Computed values

- amorphous In-Ga oxide (In:Ga = 1:1), Ga atom (bonded to 5 O at 1.80 to 2.10 Å), defect-free, quenched sample 5: LAK on r2SCAN geometries (remark: such values missed their lab check; a learned potential made the glass) quadrupole coupling C_Q of ⁷¹Ga -11.5 MHz